Calculations on the second intermediate in the aqueous cleavage of the Sn-O bond of Sn(OH)3-OSn(OH)2CH3 (a cluster model of a tin-oxo resist) by H2O2 (keeping its O-O bond) (3 further explicit waters, etchant at 1 mol/L, a path on which the metal first binds the new group; at this point: with the bond whole and a new group other than water on the metal) with ωB97M-V/SMD//B3LYP-D4 yield a Sn-O WBO (bond to leaving group) of 0.31, an IAO net charge q(Sn) of the central atom of 1.92 e and a leaving-oxygen IAO charge of -0.84 e. With ωB97M-V/SMD//B3LYP-D4, we obtain for the second intermediate in the aqueous cleavage of the Sn-O bond of Sn(OH)3-OSn(OH)3 (a cluster model of SnO2) by NH2OH (by its O) (3 further explicit waters, etchant at 1 mol/L, a path on which the metal first binds the new group; at this point: with the bond whole and a new group other than water on the metal) a Sn-O WBO (bond to leaving group) of 0.39, an IAO net charge q(Sn) of the central atom of 1.94 e and a leaving-oxygen IAO charge of -0.85 e. With ωB97M-V/SMD//B3LYP-D4, we obtain for the first intermediate in the aqueous cleavage of the Sn-O bond of Sn(OH)3-OSn(OH)3 (a cluster model of SnO2) by F⁻ (6 further explicit waters, etchant at 1 mol/L, a path on which the metal first binds the new group; at this point: with the bond whole and a new group other than water on the metal) a Sn-O WBO (bond to leaving group) of 0.42, an IAO net charge q(Sn) of the central atom of 1.97 e, a leaving-oxygen IAO charge of -0.86 e and a Wiberg bond index of the newly formed Sn–F bond of 0.42. With ωB97M-V/SMD//B3LYP-D4, we obtain for the third transition state in the aqueous cleavage of the Sn-O bond of Sn(CH3)(OH)2-OSn(OH)2CH3 (a cluster model of a tin-oxo resist) by oxalic acid (3 further explicit waters, etchant at 1 mol/L, a path on which the metal first binds the new group; at this point: 2 H transfers) a Sn-O WBO (bond to leaving group) of 0.51, an IAO net charge q(Sn) of the central atom of 1.84 e and a leaving-oxygen IAO charge of -0.98 e. Calculations on the first transition state in the aqueous cleavage of the Sn-O bond of Sn(OH)3-OSn(OH)3 (a cluster model of SnO2) by oxalic acid (3 further explicit waters, etchant at 1 mol/L, a path on which the metal first binds the new group; at this point: Sn-O forms and H transfer) with ωB97M-V/SMD//B3LYP-D4 yield a Sn-O WBO (bond to leaving group) of 0.70, an IAO net charge q(Sn) of the central atom of 1.95 e, a leaving-oxygen IAO charge of -1.04 e and a Wiberg bond index of the forming Sn–O bond of 0.06. Calculations on the second intermediate in the aqueous cleavage of the Sn-O bond of Sn(OH)3-OZn(OH)(H2O)2 (a cluster model of an oxide of In, Ga, Zn or Sn, such as IGZO or ITO) by HF2⁻ (3 further explicit waters, etchant at 1 mol/L, a path on which the metal first binds the new group; at this point: with the bond whole and a new group other than water on the metal) with ωB97M-V/SMD//B3LYP-D4 yield a Sn-O WBO (bond to leaving group) of 0.20, an IAO net charge q(Sn) of the central atom of 1.97 e, a leaving-oxygen IAO charge of -0.78 e and a Wiberg bond index of the newly formed Sn–F bond of 0.41. Calculations on the first intermediate in the aqueous cleavage of the Sn-O bond of Sn(CH3)(OH)2-OSn(OH)2CH3 (a cluster model of a tin-oxo resist) by two HF (3 further explicit waters, etchant at 1 mol/L, its parts already together, a path on which the metal first binds the new group; at this point: with the bond whole and a new group other than water on the metal) with ωB97M-V/SMD//B3LYP-D4 yield a Sn-O WBO (bond to leaving group) of 0.48, an IAO net charge q(Sn) of the central atom of 1.89 e, a leaving-oxygen IAO charge of -0.87 e and a Wiberg bond index of the newly formed Sn–F bond of 0.39. With ωB97M-V/SMD//B3LYP-D4, we obtain for the first transition state in the aqueous cleavage of the Sn-O bond of Sn(OH)3-OSn(OH)3 (a cluster model of SnO2) by F⁻ (4 further explicit waters, etchant at 1 mol/L, a path on which the metal first binds the new group; at this point: Sn-F forms and 2 H transfers) a Sn-O WBO (bond to leaving group) of 0.39, an IAO net charge q(Sn) of the central atom of 1.94 e, a leaving-oxygen IAO charge of -0.84 e and a Wiberg bond index of the forming Sn–F bond of 0.08. Calculations on the fourth transition state in the aqueous cleavage of the Sn-O bond of Sn(OH)3-OSn(OH)3 (a cluster model of SnO2) by HF2⁻ (1 further explicit water, etchant at 1 mol/L, a path on which the metal first binds the new group; at this point: Sn-O breaks) with ωB97M-V/SMD//B3LYP-D4 yield a Sn-O WBO (bond to leaving group) of 0.05, an IAO net charge q(Sn) of the central atom of 2.03 e and a leaving-oxygen IAO charge of -0.92 e. With ωB97M-V/SMD//B3LYP-D4, we obtain for the first transition state in the aqueous cleavage of the Sn-O bond of Sn(CH3)(OH)2-OSn(OH)2CH3 (a cluster model of a tin-oxo resist) by HF2⁻ with NH4⁺ (3 further explicit waters, etchant at 1 mol/L, its parts already together, a path on which the metal first binds the new group; at this point: Sn-F forms) a Sn-O WBO (bond to leaving group) of 0.67, an IAO net charge q(Sn) of the central atom of 1.85 e, a leaving-oxygen IAO charge of -1.01 e and a Wiberg bond index of the forming Sn–F bond of 0.04. Calculations on the first transition state in the aqueous cleavage of the Sn-O bond of Sn(CH3)(OH)2-OSn(OH)2CH3 (a cluster model of a tin-oxo resist) by F⁻ (3 further explicit waters, etchant at 1 mol/L, a path on which the metal first binds the new group; at this point: Sn-F forms) with ωB97M-V/SMD//B3LYP-D4 yield a Sn-O WBO (bond to leaving group) of 0.55, an IAO net charge q(Sn) of the central atom of 1.85 e, a leaving-oxygen IAO charge of -0.87 e and a Wiberg bond index of the forming Sn–F bond of 0.07. With ωB97M-V/SMD//B3LYP-D4, we obtain for the third transition state in the aqueous cleavage of the Sn-O bond of Sn(OH)3-OGa(OH)2(H2O) (a cluster model of an oxide of In, Ga, Zn or Sn, such as IGZO or ITO) by HF with H3O⁺ (3 further explicit waters, etchant at 1 mol/L, its parts already together, a path on which the metal first binds the new group; at this point: Sn-O breaks) a Sn-O WBO (bond to leaving group) of 0.03, an IAO net charge q(Sn) of the central atom of 2.04 e and a leaving-oxygen IAO charge of -0.72 e. With ωB97M-V/SMD//B3LYP-D4, we obtain for the first transition state in the aqueous cleavage of the Sn-O bond of Sn(OH)3-OSn(OH)2CH3 (a cluster model of a tin-oxo resist) by H2O2 (keeping its O-O bond) (3 further explicit waters, etchant at 1 mol/L, a path on which the metal first binds the new group; at this point: Sn-O forms) a Sn-O WBO (bond to leaving group) of 0.41, an IAO net charge q(Sn) of the central atom of 1.96 e, a leaving-oxygen IAO charge of -0.85 e and a Wiberg bond index of the forming Sn–O bond of 0.04. Calculations on the first transition state in the aqueous cleavage of the Sn-O bond of Sn(OH)3-OGa(OH)2(H2O) (a cluster model of an oxide of In, Ga, Zn or Sn, such as IGZO or ITO) by HF with H3O⁺ (3 further explicit waters, etchant at 1 mol/L, its parts already together, a path on which the metal first binds the new group; at this point: Sn-F forms) with ωB97M-V/SMD//B3LYP-D4 yield a Sn-O WBO (bond to leaving group) of 0.46, an IAO net charge q(Sn) of the central atom of 1.99 e, a leaving-oxygen IAO charge of -0.83 e and a Wiberg bond index of the forming Sn–F bond of 0.06. Calculations on the second transition state in the aqueous cleavage of the Sn-O bond of Sn(OH)3-OSn(OH)3 (a cluster model of SnO2) by HF2⁻ (1 further explicit water, etchant at 1 mol/L, a path on which the metal first binds the new group; at this point: H transfer) with ωB97M-V/SMD//B3LYP-D4 yield a Sn-O WBO (bond to leaving group) of 0.48, an IAO net charge q(Sn) of the central atom of 2.01 e and a leaving-oxygen IAO charge of -0.94 e. Calculations on the second transition state in the aqueous cleavage of the Sn-O bond of Sn(OH)3-OSn(OH)3 (a cluster model of SnO2) by H2O2 (keeping its O-O bond) (3 further explicit waters, etchant at 1 mol/L, a path on which the metal first binds the new group; at this point: H transfer) with ωB97M-V/SMD//B3LYP-D4 yield a Sn-O WBO (bond to leaving group) of 0.40, an IAO net charge q(Sn) of the central atom of 1.94 e and a leaving-oxygen IAO charge of -0.86 e.